aqueous [NbO(C3H2O4)(OH)(H2O)2] (octahedral, singlet, ligand bound by 2 carboxyl O; ligand, in any protonation state: malonate) was studied in B3LYP-D4/C-PCM with 12 explicit outer waters, where its mean bond length from Nb to the ligand's carboxyl O equals 2.081 Å, its mean bond length from Nb to oxo equals 1.751 Å, its mean bond length from Nb to hydroxide equals 1.888 Å, its mean bond length from Nb to water equals 2.200 Å, its number of hydrogen bonds donated to the outer waters equals 5 and its number of hydrogen bonds accepted from the outer waters equals 6.